{"formula": "amorphous SiO2 film surface with an areal OH density of 4.1/nm²", "case": "reaction O-H* + Ru(EtCp)2 → O-Ru(EtCp)* + EtCpH (Ru(EtCp)2 = bis(ethylcyclopentadienyl)ruthenium) at a full inhibitor layer of (3-aminopropyl)triethoxysilane (bound by APTES + H* → SiC7H18NO2* + C2H6O; 1.4 per nm²), less one molecule per cell,, 1.45 nm² cell, gas at 10 Pa", "xc": "transition-state theory on optB88-vdW//r²SCAN+rVV10", "remark": "not checked against measurements; one patch of a glass that a learned potential made; the slab has a lower form; with estimated vibrations", "Arrhenius activation energy of the reaction from the adsorbed state at 250 °C [eV]": 2.30, "log10 of the first-order rate constant for reaction of the adsorbed species, in s⁻¹, at 250 °C": -11.0, "log10(k_−1/s⁻¹) for the reverse step at 250 °C": 4.0, "Arrhenius desorption energy E_des of the gaseous product, T = 250 °C [eV]": 1.52, "log10 of the desorption rate constant of the gaseous product in s⁻¹ at 250 °C": 3.1, "log₁₀ of the forward reaction rate per surface site (s⁻¹) at 250 °C, back reaction ignored": -11.9}
{"formula": "amorphous Al2O3 film surface with an areal OH density of 7.2/nm²", "case": "reaction OH* + Hthd → thd* + H2O (Hthd = 2,2,6,6-tetramethyl-3,5-heptanedione (enol)), 2.22 nm² cell, gas at 10 Pa", "xc": "transition-state theory on optB88-vdW//r²SCAN+rVV10", "remark": "r2SCAN+rVV10 missed its lab check on sticking probabilities; one patch of a glass that a learned potential made; the slab has a lower form", "Arrhenius activation energy of the reaction from the adsorbed state at 250 °C [eV]": 0.58, "log10 of the first-order rate constant for reaction of the adsorbed species, in s⁻¹, at 250 °C": 6.5, "log10(k_−1/s⁻¹) for the reverse step at 250 °C": 9.5, "decadic logarithm of the reaction probability per incident molecule at 250 °C": 0.0}
{"formula": "clean W(110) surface", "case": "reaction Hf(NMe2)4 → C8H23HfN4* + H* (by C-H scission; Hf(NMe2)4 = tetrakis(dimethylamido)hafnium) at a full inhibitor layer of 1,3-dimethylimidazol-2-ylidene (bound by IMe → C5H7N2* + ½ H2; 3.4 per nm²), less one molecule per cell,, 1.48 nm² cell, gas at 10 Pa", "xc": "transition-state theory on optB88-vdW//r²SCAN+rVV10", "remark": "not checked against measurements; with estimated vibrations", "Arrhenius activation energy of the reaction from the adsorbed state at 250 °C [eV]": 0.60, "log10 of the first-order rate constant for reaction of the adsorbed species, in s⁻¹, at 250 °C": 2.8, "log10(k_−1/s⁻¹) for the reverse step at 250 °C": 4.8, "decadic logarithm of the reaction probability per incident molecule at 250 °C": -6.1}
{"formula": "TiN(100) (clean surface)", "case": "reaction Hf(NMe2)4 → C8H23HfN4* + H* (by C-H scission, on the surface's metal atoms; Hf(NMe2)4 = tetrakis(dimethylamido)hafnium) at a full inhibitor layer of acetic acid (bound by AcOH → C2H3O2* + ½ H2; 5.6 per nm²), 1.78 nm² cell, gas at 10 Pa", "xc": "transition-state theory on rev-vdW-DF2//r²SCAN+rVV10", "remark": "not checked against measurements; from a constrained structure, not a true saddle; its electronic state is in doubt; with estimated vibrations", "Arrhenius activation energy of the reaction from the adsorbed state at 250 °C [eV]": 3.07, "log10 of the first-order rate constant for reaction of the adsorbed species, in s⁻¹, at 250 °C": -21.8}
{"formula": "amorphous Si3N4 with surface densities of 4.3 NH2 and 4.3 NH per nm²", "case": "reaction WF6 → WF5* + F* at a full inhibitor layer of acetic acid (bound by AcOH + NH2* → C2H3O2* + NH3; 4.3 per nm²), 1.16 nm² cell, gas at 10 Pa", "xc": "transition-state theory on HSE06-D3(BJ)//r²SCAN+rVV10", "remark": "not checked against measurements; its edge-sharing tetrahedra may be unusually reactive; one patch of a glass that a learned potential made; the slab has a lower form; with estimated vibrations", "Arrhenius activation energy of the reaction from the adsorbed state at 400 °C [eV]": 0.40, "log10 of the first-order rate constant for reaction of the adsorbed species, in s⁻¹, at 400 °C": 8.9, "log10(k_−1/s⁻¹) for the reverse step at 400 °C": 7.1, "log₁₀ of the forward reaction rate per surface site (s⁻¹) at 400 °C, back reaction ignored": 0.1}
{"formula": "clean Ru(0001) surface", "case": "reaction CoCp(CO)2 → C7H4CoO2* + H* (by C-H scission; CoCp(CO)2 = dicarbonyl(cyclopentadienyl)cobalt) at a full inhibitor layer of acetylacetone (enol) (bound by Hacac → C5H7O2* + ½ H2; 2.5 per nm²), 1.57 nm² cell, gas at 10 Pa", "xc": "transition-state theory on optB88-vdW//r²SCAN+rVV10", "remark": "not checked against measurements; the inhibitors move aside, over an unknown barrier; with estimated vibrations", "Arrhenius activation energy of the reaction from the adsorbed state at 250 °C [eV]": 1.09, "log10 of the first-order rate constant for reaction of the adsorbed species, in s⁻¹, at 250 °C": 1.1, "log10(k_−1/s⁻¹) for the reverse step at 250 °C": 9.5, "decadic logarithm of the reaction probability per incident molecule at 250 °C": -9.2}
{"formula": "amorphous HfO2 film surface with an areal OH density of 6.7/nm²", "case": "reaction O-H* + Hf(MeCp)2Me(OMe) → O-Hf(MeCp)2(OMe)* + CH4 (Hf(MeCp)2Me(OMe) = methoxo(methyl)bis(methylcyclopentadienyl)hafnium), 1.19 nm² cell, gas at 10 Pa", "xc": "transition-state theory on rev-vdW-DF2//r²SCAN+rVV10", "remark": "this method missed its lab check on sticking probabilities; a lower path may exist; one patch of a glass that a learned potential made; with estimated vibrations", "Arrhenius activation energy of the reaction from the adsorbed state at 250 °C [eV]": 0.81, "log10 of the first-order rate constant for reaction of the adsorbed species, in s⁻¹, at 250 °C": 2.8, "log10(k_−1/s⁻¹) for the reverse step at 250 °C": -7.9, "decadic logarithm of the reaction probability per incident molecule at 250 °C": -4.9}